DFT results

Cd2OTe (I-42d) by r²SCAN => first moment of the normalized cadmium partial phonon density of states 103 1/cm, first moment of the normalized oxygen partial phonon density of states 368 1/cm, first moment of the normalized tellurium partial phonon density of states 105 1/cm
MgNiGe2O6 (C2/c) by r2SCAN+U => first moment of the normalized magnesium partial phonon density of states 310 1/cm, first moment of the normalized nickel partial phonon density of states 219 1/cm, first moment of the normalized germanium partial phonon density of states 303 1/cm, first moment of the normalized oxygen partial phonon density of states 480 1/cm
Sc5Sb4Te (I4/m) by r2SCAN+rVV10 => first moment of the normalized scandium partial phonon density of states 182 1/cm, first moment of the normalized antimony partial phonon density of states 123 1/cm, first moment of the normalized tellurium partial phonon density of states 111 1/cm
beta-Mn3Al9Si by r²SCAN => first moment of the normalized manganese partial phonon density of states 240 1/cm, first moment of the normalized aluminum partial phonon density of states 259 1/cm, first moment of the normalized silicon partial phonon density of states 313 1/cm
Rb3NpO4(OH)2·3H2O (C2/c) by r²SCAN => first moment of the normalized rubidium partial phonon density of states 75 1/cm, first moment of the normalized neptunium partial phonon density of states 157 1/cm, first moment of the normalized oxygen partial phonon density of states 359 1/cm, first moment of the normalized hydrogen partial phonon density of states 1669 1/cm
CsAgPSe3 (P21/c) by r2SCAN+rVV10 => first moment of the normalized cesium partial phonon density of states 53 1/cm, first moment of the normalized silver partial phonon density of states 85 1/cm, first moment of the normalized phosphorus partial phonon density of states 371 1/cm, first moment of the normalized selenium partial phonon density of states 133 1/cm
MgSeO4 (Cmce) by r²SCAN => first moment of the normalized magnesium partial phonon density of states 255 1/cm, first moment of the normalized selenium partial phonon density of states 348 1/cm, first moment of the normalized oxygen partial phonon density of states 461 1/cm
MgCdSe2 (P-4m2) by r2SCAN+rVV10 => first moment of the normalized magnesium partial phonon density of states 249 1/cm, first moment of the normalized cadmium partial phonon density of states 100 1/cm, first moment of the normalized selenium partial phonon density of states 142 1/cm
ordered AgAlTe1.5S0.5 (C2) by r2SCAN+rVV10 => first moment of the normalized silver partial phonon density of states 75 1/cm, first moment of the normalized aluminum partial phonon density of states 291 1/cm, first moment of the normalized tellurium partial phonon density of states 111 1/cm, first moment of the normalized sulfur partial phonon density of states 249 1/cm
WOF4 (I4) by r2SCAN+rVV10 => first moment of the normalized tungsten partial phonon density of states 197 1/cm, first moment of the normalized oxygen partial phonon density of states 511 1/cm, first moment of the normalized fluorine partial phonon density of states 348 1/cm
Pd2O2F3 (C2/c) by r²SCAN => first moment of the normalized palladium partial phonon density of states 236 1/cm, first moment of the normalized oxygen partial phonon density of states 468 1/cm, first moment of the normalized fluorine partial phonon density of states 305 1/cm
MnSeS (R3m) by r2SCAN+rVV10 => first moment of the normalized manganese partial phonon density of states 220 1/cm, first moment of the normalized selenium partial phonon density of states 152 1/cm, first moment of the normalized sulfur partial phonon density of states 249 1/cm
AgBiZrS4 (Imma) by r²SCAN => first moment of the normalized silver partial phonon density of states 71 1/cm, first moment of the normalized bismuth partial phonon density of states 78 1/cm, first moment of the normalized zirconium partial phonon density of states 144 1/cm, first moment of the normalized sulfur partial phonon density of states 227 1/cm
SrAu3Ge (P4/nmm) by r²SCAN => first moment of the normalized strontium partial phonon density of states 93 1/cm, first moment of the normalized gold partial phonon density of states 69 1/cm, first moment of the normalized germanium partial phonon density of states 166 1/cm
La3MnGa5O14 (P321) by r2SCAN+U => first moment of the normalized lanthanum partial phonon density of states 126 1/cm, first moment of the normalized manganese partial phonon density of states 334 1/cm, first moment of the normalized gallium partial phonon density of states 251 1/cm, first moment of the normalized oxygen partial phonon density of states 438 1/cm
Sc2CoSi2 (C2/m) by r²SCAN => first moment of the normalized scandium partial phonon density of states 209 1/cm, first moment of the normalized cobalt partial phonon density of states 202 1/cm, first moment of the normalized silicon partial phonon density of states 309 1/cm
BaAg2GeTe3Se (P1) by r2SCAN+rVV10 => first moment of the normalized silver partial phonon density of states 68 1/cm, first moment of the normalized barium partial phonon density of states 74 1/cm, first moment of the normalized germanium partial phonon density of states 187 1/cm, first moment of the normalized tellurium partial phonon density of states 98 1/cm, first moment of the normalized selenium partial phonon density of states 127 1/cm
ScVO4 (P2/c) by r²SCAN => first moment of the normalized scandium partial phonon density of states 242 1/cm, first moment of the normalized vanadium partial phonon density of states 358 1/cm, first moment of the normalized oxygen partial phonon density of states 451 1/cm
AlVAsO6 (P4_2nm) by r2SCAN+U => first moment of the normalized aluminum partial phonon density of states 409 1/cm, first moment of the normalized vanadium partial phonon density of states 335 1/cm, first moment of the normalized arsenic partial phonon density of states 304 1/cm, first moment of the normalized oxygen partial phonon density of states 520 1/cm
SrLaAsSe (R3m) by r2SCAN+rVV10 => first moment of the normalized strontium partial phonon density of states 116 1/cm, first moment of the normalized lanthanum partial phonon density of states 109 1/cm, first moment of the normalized arsenic partial phonon density of states 142 1/cm, first moment of the normalized selenium partial phonon density of states 120 1/cm
Mg(XeF2)2(AsF6)2 (Pbam) by r2SCAN+rVV10 => first moment of the normalized magnesium partial phonon density of states 324 1/cm, first moment of the normalized arsenic partial phonon density of states 348 1/cm, first moment of the normalized xenon partial phonon density of states 111 1/cm, first moment of the normalized fluorine partial phonon density of states 331 1/cm
ordered MgTe0.25Se0.75 (R3m) by r2SCAN+rVV10 => first moment of the normalized magnesium partial phonon density of states 243 1/cm, first moment of the normalized tellurium partial phonon density of states 99 1/cm, first moment of the normalized selenium partial phonon density of states 132 1/cm
spinel ZnCo2O4 by r2SCAN+U => first moment of the normalized zinc partial phonon density of states 201 1/cm, first moment of the normalized cobalt partial phonon density of states 360 1/cm, first moment of the normalized oxygen partial phonon density of states 547 1/cm
K2SnO3 (Pnma) by r²SCAN => first moment of the normalized potassium partial phonon density of states 130 1/cm, first moment of the normalized tin partial phonon density of states 201 1/cm, first moment of the normalized oxygen partial phonon density of states 379 1/cm
Cu2HgGeTe2Se2 (C2) by r2SCAN+rVV10 => arithmetic mean of the phonon frequencies 129 1/cm, ΘD from the first moment of the phonon DOS 247 K, maximum phonon gap 18 1/cm, phonon zero-point energy EZP 23.9 meV per atom, specific heat at constant volume at 298 K 0.236 J g⁻¹ K⁻¹
zircon-type ScAsO4 (I41/amd) by r²SCAN => first moment of the normalized scandium partial phonon density of states 264 1/cm, first moment of the normalized arsenic partial phonon density of states 340 1/cm, first moment of the normalized oxygen partial phonon density of states 469 1/cm
Ni3TeO6 (R3) by r2SCAN+U => first moment of the normalized nickel partial phonon density of states 225 1/cm, first moment of the normalized tellurium partial phonon density of states 257 1/cm, first moment of the normalized oxygen partial phonon density of states 471 1/cm
rock-salt CsF (Fm-3m) by r²SCAN => first moment of the normalized cesium partial phonon density of states 61 1/cm, first moment of the normalized fluorine partial phonon density of states 150 1/cm
cotunnite-type PbBr2 by r2SCAN+rVV10 => first moment of the normalized lead partial phonon density of states 54 1/cm, first moment of the normalized bromine partial phonon density of states 95 1/cm
DyRh4B4 (P42/nmc) by r²SCAN => first moment of the normalized dysprosium partial phonon density of states 100 1/cm, first moment of the normalized rhodium partial phonon density of states 168 1/cm, first moment of the normalized boron partial phonon density of states 457 1/cm
Ca2BiHfO6 (R3) by r²SCAN => arithmetic mean of the phonon frequencies 291 1/cm, ΘD from the first moment of the phonon DOS 558 K, maximum phonon gap 51 1/cm, phonon zero-point energy EZP 54.1 meV per atom, specific heat at constant volume at 298 K 0.368 J g⁻¹ K⁻¹
La2PN (P2/c) by r²SCAN => first moment of the normalized lanthanum partial phonon density of states 117 1/cm, first moment of the normalized phosphorus partial phonon density of states 226 1/cm, first moment of the normalized nitrogen partial phonon density of states 327 1/cm